First-principles data

When aqueous [Fe(C3H4N2)3(H2O)3]³⁺ (octahedral, sextet, ligand bound by 3 ring N, protonated at ring N ×3; ligand, in any protonation state: imidazole) is calculated with ωB97M-V/SMD//B3LYP-D4 with no outer waters, the Wiberg index of the bond between iron and the ligand's endocyclic nitrogen is 0.33 and the Fe–O(water) Wiberg bond order is 0.20.